Crystal, Symmetry, System, Method, Remark, Result
Zn2SeS, "P3m1, trigonal", [11-20] axis strained uniaxially by -1%, r2SCAN+D3(BJ)-ATM, -, strain-induced change in total energy 0.585 meV atom⁻¹; longitudinal stress in uniaxial tension (+) or compression (−) -0.900 GPa
Sn2TiZrS8, -, "freestanding sheet, isotropic in-plane strain of +2%", PET-OMAD-S (machine-learned potential), -, strain-induced change in total energy 7.228 meV atom⁻¹; avg. in-plane σ2D (tension > 0) 1.487 N/m
chalcopyrite copper gallium disulfide, -, "biaxial ε∥ = +2.4%, (100) plane", r2SCAN meta-GGA, doubtful, strain-induced change in total energy 6.480 meV atom⁻¹
Ga2PtIrSc4, "R-3m, rhombohedral", "under biaxial strain of +1.6% in the (0001) plane, other dimensions fixed", PET-OMat-S (machine-learned potential), -, strain-induced change in total energy 7.147 meV atom⁻¹; avg. in-plane stress (+ = tension) 3.769 GPa
SnBaCs2I6, "P4/m, tetragonal", "biaxial ε∥ = -1%, (001) plane", PET-MAD-S 1.6 (machine-learned potential), -, strain-induced change in total energy 0.961 meV atom⁻¹; avg. in-plane stress (+ = tension) -0.306 GPa
ScLu2YO6, "R3, rhombohedral", "biaxial ε∥ = +0.5%, (11-20) plane", PET-OMat-S (machine-learned potential), -, strain-induced change in total energy 0.507 meV atom⁻¹; avg. in-plane stress (+ = tension) 1.153 GPa
AlGaAs2, "Cm, monoclinic", "uniaxial ε_[100] = +1.5%, ε⊥ = 0", CHGNet 0.3.0 (machine-learned potential), -, strain-induced change in total energy 1.117 meV atom⁻¹; longitudinal stress in uniaxial tension (+) or compression (−) 1.000 GPa
ScPb2SbO6, P4/mmm, -2% uniaxial strain along [110], MACE-MPA-0 (machine-learned potential), -, strain-induced change in total energy 3.953 meV atom⁻¹; longitudinal stress in uniaxial tension (+) or compression (−) -4.707 GPa
Sn2GePb5, Pmm2, +1% biaxial strain in the (001) plane, MACE-MPA-0 (machine-learned potential), -, strain-induced change in total energy 0.540 meV atom⁻¹; avg. in-plane stress (+ = tension) 0.229 GPa
Al2PAs, "R3m, rhombohedral", "biaxial ε∥ = -2.4%, (0001) plane", GFN1-xTB (tight binding), -, strain-induced change in total energy 12.03 meV atom⁻¹; avg. in-plane stress (+ = tension) -3.890 GPa
TiMg2GeO6, "R3, rhombohedral", "uniaxial ε_[0001] = +1%, ε⊥ = 0", MACE-MPA-0+D3(BJ) (machine-learned potential), -, strain-induced change in total energy 0.835 meV atom⁻¹; longitudinal stress in uniaxial tension (+) or compression (−) 2.599 GPa
Si5C4Ge, "Cm, monoclinic", applied [100]–[010] shear of +2.25%, PET-OMat-S (machine-learned potential), -, strain-induced change in total energy 1.939 meV atom⁻¹; shear stress component 2.127 GPa
4H-zinc(II) sulfide, -, "biaxial ε∥ = +3.6%, (0001) plane", DFT-LDA, -, strain-induced change in total energy 23.66 meV atom⁻¹; avg. in-plane stress (+ = tension) 5.285 GPa
W4Nb, "Fmmm, orthorhombic", [010] axis strained uniaxially by -3%, PET-OMat-S (machine-learned potential), -, strain-induced change in total energy 14.31 meV atom⁻¹; longitudinal stress in uniaxial tension (+) or compression (−) -9.356 GPa
SiGe3, "P-4m2, tetragonal", "under biaxial strain of +3.6% in the (001) plane, other dimensions fixed", GFN1-xTB (tight binding), -, strain-induced change in total energy 28.00 meV atom⁻¹; avg. in-plane stress (+ = tension) 4.697 GPa
AlIn2P2As, "Imm2, orthorhombic", [010] axis strained uniaxially by -3%, MACE-MPA-0 (machine-learned potential), -, strain-induced change in total energy 6.241 meV atom⁻¹; longitudinal stress in uniaxial tension (+) or compression (−) -2.663 GPa
TiSiO4, Cmmm, +0.8% biaxial strain in the (010) plane, PET-OMat-S (machine-learned potential), -, strain-induced change in total energy 2.691 meV atom⁻¹; avg. in-plane stress (+ = tension) 5.654 GPa
Hf2Zr2C3N, R3m, -0.75% uniaxial strain along [0001], MACE-MPA-0 (machine-learned potential), -, strain-induced change in total energy 0.995 meV atom⁻¹; longitudinal stress in uniaxial tension (+) or compression (−) -3.355 GPa
alpha-SnO, P4/nmm, +0.8% biaxial strain in the (001) plane, PBE+D3(BJ), -, strain-induced change in total energy 0.969 meV atom⁻¹; avg. in-plane stress (+ = tension) 1.287 GPa
perovskite potassium trifluorozincate, "Pm-3m, cubic", [001] axis strained uniaxially by -1.5%, PET-OMat-S (machine-learned potential), -, strain-induced change in total energy 0.988 meV atom⁻¹; longitudinal stress in uniaxial tension (+) or compression (−) -1.499 GPa
wurtzite CdS, P63mc, +1% biaxial strain in the (10-10) plane, DFT-LDA, -, strain-induced change in total energy 1.154 meV atom⁻¹; avg. in-plane stress (+ = tension) 0.876 GPa
PbMg, "P4/mmm, tetragonal", "under biaxial strain of +3.6% in the (001) plane, other dimensions fixed", DFT-LDA, doubtful, strain-induced change in total energy 19.95 meV atom⁻¹
CuPt-type AlInP2, -, "biaxial ε∥ = -4.5%, (0001) plane", GFN1-xTB (tight binding), -, strain-induced change in total energy 43.18 meV atom⁻¹; avg. in-plane stress (+ = tension) -6.849 GPa
ψ-In2Au3, -, "under biaxial strain of +2% in the (0001) plane, other dimensions fixed", MACE-MPA-0 (machine-learned potential), -, strain-induced change in total energy 8.248 meV atom⁻¹; avg. in-plane stress (+ = tension) 2.811 GPa